DFT results

- NZP-type RbZr2(AsO4)3: HSE06 hybrid DFT calculated band gap E_g 6.47 eV
- C21H14N2O2 (P-1): r2SCAN+rVV10 calculated band gap E_g 1.30 eV
- (C4H10O2N)Cl·H2O (P1): HSE06 hybrid DFT calculated band gap E_g 6.61 eV
- Ta3Al2N (P4132): r2SCAN meta-GGA calculated band gap E_g 0.00 eV
- VMo2NiP4 (P-3m1): r2SCAN meta-GGA calculated band gap E_g 0.00 eV
- Cu2NiSi (P4/mmm): HSE06 hybrid DFT calculated band gap E_g 0.00 eV
- Ho4Ni10Ga21 (C2/m): r2SCAN meta-GGA (remark: 4f levels left out) calculated band gap E_g 0.00 eV
- Na3NpTi2Te6 (C2/m): r2SCAN+rVV10 calculated band gap E_g 0.00 eV
- CeFe4Sb12 (Im-3): r2SCAN meta-GGA calculated band gap E_g 0.00 eV
- Na2YPuO6 (R3): r2SCAN+U calculated band gap E_g 2.25 eV
- BiI3-type AmI3: HSE06 hybrid DFT calculated band gap E_g 1.11 eV
- Ti4W2Ge5 (Ibam): r2SCAN meta-GGA calculated band gap E_g 0.00 eV